LC-ωPBE-D3(BJ)/SMD//B3LYP-D4 predicts that Ge–Si bond cleavage in Ge(SiH₃)(OH)₂-SiH₃ (a cluster model of SiGe) by HF₂⁻ in aqueous solution (3 further explicit waters, etchant at 1 mol/L, associative path) (remark: this method missed its lab check) has a relative Gibbs energy of the pre-reactive complex (25 °C, separated reactants as zero) of 21.9 kJ mol⁻¹, a free energy of the Ge–F bond-forming transition state TS1 relative to the isolated reactants at 25 °C of 52.6 kJ mol⁻¹, a G_rel of the 1st intermediate (adduct, T = 25 °C, referenced to separated reactants) of 32.1 kJ mol⁻¹, a relative free energy of TS2 at 25 °C (Ge-Si cleavage, separated reactants taken as zero) of 149.5 kJ mol⁻¹, a Gibbs free energy of the second intermediate (bond cleaved, new group on the central atom) relative to the separated reactants at 25 °C of 139.8 kJ mol⁻¹ and a G_rel of the 3rd TS (H transfer, T = 25 °C, zero at separated reactants) of 141.2 kJ mol⁻¹. ωB97M-V/C-PCM//B3LYP-D4 gives the aqueous Si(GeH₃)(OH)₂-GeH₃ + HF reaction (Si–Ge cleavage, SiGe cluster model) (3 further explicit waters, etchant at 1 mol/L, associative path) (remark: this method missed its lab check) a relative Gibbs energy of the pre-reactive complex (25 °C, separated reactants as zero) of 23.5 kJ mol⁻¹, a Gibbs free energy of the first transition state (Si-F bond formation and 2 H transfers) relative to the separated reactants at 25 °C of 61.8 kJ mol⁻¹, a G_rel of the 1st intermediate (adduct, T = 25 °C, referenced to separated reactants) of 52.4 kJ mol⁻¹, a Gibbs free energy of the second intermediate (bond cleaved, new group on the central atom) relative to the separated reactants at 25 °C of 41.3 kJ mol⁻¹ and a Gibbs free energy of the product complex relative to the separated reactants at 25 °C of -95.5 kJ mol⁻¹. ωB97M-V/C-PCM//B3LYP-D4 predicts that the aqueous cleavage of the Si-Br bond of Si(SiH3)3-Br (a cluster model of silicon after a halogen's etch) by NH3 (3 further explicit waters, etchant at 1 mol/L, associative path) (remark: this method missed its lab check) has a relative Gibbs energy of the pre-reactive complex (25 °C, separated reactants as zero) of 28.4 kJ mol⁻¹, a free energy of the Si–N bond-forming transition state TS1 relative to the isolated reactants at 25 °C of 46.6 kJ mol⁻¹, a free energy of the adduct intermediate relative to the isolated reactants at 25 °C of -10.0 kJ mol⁻¹ and a Gibbs free energy of the product complex relative to the separated reactants at 25 °C of -3.4 kJ mol⁻¹. ωB97M-V/SMD//B3LYP-D4 gives the aqueous cleavage of the Hf-N bond of Hf(NH2)3-NHHf(NH2)3 (a cluster model of a nitrogen-rich nitride of Hf) by F⁻ (3 further explicit waters, etchant at 1 mol/L, a path on which the metal first binds the new group) (remark: this method missed its lab check; includes the metal's uptake of water; the metal may hold too few waters; forms with a further bridge, which can be much lower, were left out) a relative Gibbs energy of the pre-reactive complex (25 °C, separated reactants as zero) of -250.1 kJ mol⁻¹, a free energy of the Hf–F bond-forming transition state TS1 relative to the isolated reactants at 25 °C of -226.2 kJ mol⁻¹, a Gibbs energy with respect to the infinitely separated reactants of the intermediate with the bond intact and a new group other than water coordinated to the metal at 25 °C of -291.3 kJ mol⁻¹, a relative free energy of TS2 at 25 °C (Hf-N cleavage, separated reactants taken as zero) of -256.2 kJ mol⁻¹ and a Gibbs free energy of the product complex relative to the separated reactants at 25 °C of -283.3 kJ mol⁻¹. ωB97M-V/C-PCM//B3LYP-D4 predicts that the aqueous cleavage of the Si-O bond of Si(CH3)3-OSiH3 (a cluster model of a low-k organosilicate) by H2O2 (keeping its O-O bond) (3 further explicit waters, etchant at 1 mol/L, associative path) (remark: this method missed its lab check) has a relative Gibbs energy of the pre-reactive complex (25 °C, separated reactants as zero) of 32.7 kJ mol⁻¹, a free energy of the adduct intermediate relative to the isolated reactants at 25 °C of 149.2 kJ mol⁻¹ and a Gibbs free energy of the product complex relative to the separated reactants at 25 °C of 41.9 kJ mol⁻¹. PBE0-D3(BJ)/SMD//B3LYP-D4 predicts that the aqueous cleavage of the Si-B bond of SiH2(OH)-BH3⁻ (a cluster model of boron-doped silicon) by OH⁻ (3 further explicit waters, etchant at 1 mol/L, direct path with no adduct) (remark: this method missed its lab check; continuum solvation is poor at so high a charge) has a relative Gibbs energy of the pre-reactive complex (25 °C, separated reactants as zero) of 22.8 kJ mol⁻¹, a ΔG‡ of the first step (H transfer) measured from the separated reactants at 25 °C of 150.1 kJ mol⁻¹, a Gibbs free energy of the intermediate (bond intact) relative to the separated reactants at 25 °C of 77.7 kJ mol⁻¹, a Gibbs energy of the second transition state relative to the separated reactants (Si-O forms, Si-B breaks and H transfer, 25 °C) of 95.4 kJ/mol and a Gibbs free energy of the product complex relative to the separated reactants at 25 °C of -85.2 kJ mol⁻¹. PBE0-D3(BJ)/SMD//B3LYP-D4 predicts that the aqueous oxidation of the Ge-Ge bond of GeH2(GeH3)-GeH3 (a cluster model of germanium) by H2O2 with NH3 (3 further explicit waters, etchant at 1 mol/L, its parts already together, one-step oxidation) (remark: this method missed its lab check) has a relative Gibbs energy of the pre-reactive complex (25 °C, separated reactants as zero) of 21.2 kJ mol⁻¹, a Gibbs energy of the transition state relative to the separated reactants (2 Ge-O bonds form, Ge-Ge breaks and O-O breaks, 25 °C) of 133.4 kJ/mol and a Gibbs free energy of the product complex relative to the separated reactants at 25 °C of -303.4 kJ mol⁻¹. LC-ωPBE-D3(BJ)/SMD//B3LYP-D4 gives Si–Si oxidation by HO₂⁻(aq) in silicon modeled as the SiH₂(OH)-SiH(SiH₃)₂ cluster (3 further explicit waters, etchant at 1 mol/L, multistep oxidation) (remark: this method missed its lab check) a relative Gibbs energy of the pre-reactive complex (25 °C, separated reactants as zero) of -10.4 kJ mol⁻¹, a free energy of the Si–O bond-forming transition state TS1 relative to the isolated reactants at 25 °C of 25.3 kJ mol⁻¹, a free energy of the adduct intermediate relative to the isolated reactants at 25 °C of 9.2 kJ mol⁻¹, a ΔG(TS2) vs. separated reactants (Si–O formation, Si–Si and O–O scission, H transfer, 25 °C) of 30.9 kJ mol⁻¹ and a Gibbs free energy of the product complex relative to the separated reactants at 25 °C of -512.7 kJ mol⁻¹. r²SCAN-D4/SMD//B3LYP-D4 predicts that the reaction of Si(OH)₃-N(SiH₃)₂ (SiN cluster model) with liquid water to break the Si-N bond (3 further explicit waters, in pure water, associative path) (remark: this method missed its lab check) has a relative Gibbs energy of the pre-reactive complex (25 °C, separated reactants as zero) of 4.0 kJ mol⁻¹, a G_rel of the 1st intermediate (adduct, T = 25 °C, referenced to separated reactants) of 85.4 kJ mol⁻¹, a Gibbs energy ΔG of transition state 2 (transfer of hydrogen) relative to the infinitely separated reactants at 25 °C of 87.9 kJ mol⁻¹, a second-intermediate free energy referenced to the free reactants (adduct, 25 °C) of 48.7 kJ mol⁻¹, a G(TS3, Si-N breaking) − ΣG(isolated reactants) at 25 °C of 50.3 kJ mol⁻¹ and a Gibbs free energy of the product complex relative to the separated reactants at 25 °C of -19.6 kJ mol⁻¹. r²SCAN-D4/SMD//B3LYP-D4 predicts that germanium–hydrogen bond cleavage by HCl in aqueous media for germanium modeled as a GeH(GeH₃)₂–H cluster (3 further explicit waters, etchant at 1 mol/L, its parts already together, direct path with no adduct) (remark: this method missed its lab check) has a relative Gibbs energy of the pre-reactive complex (25 °C, separated reactants as zero) of 30.2 kJ mol⁻¹, a free energy barrier measured from the isolated reactants at 25 °C for forming Ge–Cl and breaking Ge–H with 2 H transfers of 108.2 kJ mol⁻¹ and a Gibbs free energy of the product complex relative to the separated reactants at 25 °C of 5.2 kJ mol⁻¹. r²SCAN-D4/SMD//B3LYP-D4 gives the Si–O bond-breaking step in the wet etching of SiO₂ (modeled by the Si(OH)₃-OSi(OH)₃ cluster) by CH3COOH(aq) (3 further explicit waters, etchant at 1 mol/L, associative path) (remark: this method missed its lab check) a relative Gibbs energy of the pre-reactive complex (25 °C, separated reactants as zero) of -0.3 kJ mol⁻¹, a free energy of the Si–O bond-forming transition state TS1 relative to the isolated reactants at 25 °C of 51.6 kJ mol⁻¹, a G_rel of the 1st intermediate (adduct, T = 25 °C, referenced to separated reactants) of 46.2 kJ mol⁻¹, a Gibbs energy ΔG of transition state 2 (transfer of hydrogen) relative to the infinitely separated reactants at 25 °C of 57.6 kJ mol⁻¹, a second-intermediate free energy referenced to the free reactants (adduct, 25 °C) of 60.5 kJ mol⁻¹ and a G(TS3, Si-O breaking) − ΣG(isolated reactants) at 25 °C of 68.5 kJ mol⁻¹. r²SCAN-D4/SMD//B3LYP-D4 gives aqueous-phase silicon–oxygen bond scission by F⁻ in silicon oxynitride modeled as the Si(NHSiH₃)(OSiH₃)(OH)-OSiH₃ cluster (3 further explicit waters, etchant at 1 mol/L, associative path) (remark: this method missed its lab check) a relative Gibbs energy of the pre-reactive complex (25 °C, separated reactants as zero) of 16.9 kJ mol⁻¹, a free energy of the Si–F bond-forming transition state TS1 relative to the isolated reactants at 25 °C of 31.3 kJ mol⁻¹, a free energy of the adduct intermediate relative to the isolated reactants at 25 °C of 19.1 kJ mol⁻¹, a relative free energy of TS2 at 25 °C (Si-O cleavage, separated reactants taken as zero) of 57.5 kJ mol⁻¹ and a Gibbs free energy of the product complex relative to the separated reactants at 25 °C of 25.6 kJ mol⁻¹.